Calculated properties

According to DFT (r2SCAN), BiScTe3 [P21/m] has a volume of 35 Å^3/atom. According to DFT (r2SCAN), CuPt2ScO6 [Cmmm] has a volume of 11 Å^3/atom. According to DFT (r2SCAN), Ni2C [Pbcn] has a volume of 9 Å^3/atom. According to DFT (r2SCAN), TaRh2 [Pnma] has a volume of 15 Å^3/atom. At the r2SCAN+rVV10 level, Au5BO4 [P2/c] shows a volume of 14 Å^3/atom. At the DFT (r2SCAN) level, CaAl4As4S [P3m1] shows a volume of 23 Å^3/atom. At the r2SCAN+rVV10 level, Rh2GeS5 [C2] shows a volume of 18 Å^3/atom. At the r2SCANh level, Sr3Zr2O7 [I4/mmm] shows a volume of 15 Å^3/atom. At the r2SCAN+U+rVV10 level, NiW2O7 [Pa-3] shows a volume of 17 Å^3/atom. At the r2SCAN+U level, Cu6CoMo4O16 [F-43m] shows a volume of 51 Å^3/atom. At the DFT (r2SCAN) level, YCo3Ag3 [Cmcm] shows a volume of 16 Å^3/atom. At the r2SCAN+rVV10 level, Sn2AsBr [R-3m] (spin polarisation off) shows a volume of 28 Å^3/atom.